crystal & system & method & remark & result \\
\hline
free-standing (100) slab of nonpolar orthorhombic (Pbcn) ZrO$_{2}$ with 6 cation layers & pristine surface, indexed using lattice parameters 5.0, 5.6 and 5.2 Å & HSE06 on r2SCAN+rVV10 geometries & not checked against measurements; the Pbcn crystal isn't quite a minimum; it may have no barrier to the lower form; only metastable; the k-mesh can miss a band edge & ionisation potential referenced to the higher of the two faces' vacuum levels 7.76 eV; ionisation energy I measured to the lower of the slab's two vacuum levels 7.75 eV; higher-vacuum-level-side electron affinity 3.10 eV; EA (lower-vacuum-level face) 3.09 eV; calculated band gap E$_{g}$ (counting any surface states) 4.7 eV \\
a free-standing (101) film of 6 cation layers cut from tetragonal (P42/nmc) HfO2 & indexed on a 3.6 × 3.6 × 5.2 Å cell, with 2 H2O taken up on each face per 45 Å² cell & one-shot HSE06 on r2SCAN+rVV10 orbitals and geometries & this method missed its lab check; sensitive to the arrangement of H; the k-mesh can miss a band edge & E$_{vac}$ − E$_{VBM}$(bulk) on the side with the higher vacuum level 8.21 eV; bulk-based ionization potential (IP) of the surface with lower E$_{vac}$ 8.13 eV \\
polar o-phase (Pca21) Hf$_{0.5}$Zr$_{0.5}$O$_{2}$ (001) film with 8 layers of metal ions and vacuum on both sides & polar axis along c, alternating Hf and Zr planes, 1 OH⁻ adsorbed on the positive surface and 1 H⁺ on the negative surface per 26 Å² cell & r2SCAN+rVV10 & the same calculation in HSE06 missed its lab check; sensitive to the arrangement of H; the k-mesh can miss a band edge & ionization energy from the bulk VBM at the positive polar surface 6.91 eV; bulk-referenced IP on the negative side of the polarization 6.62 eV \\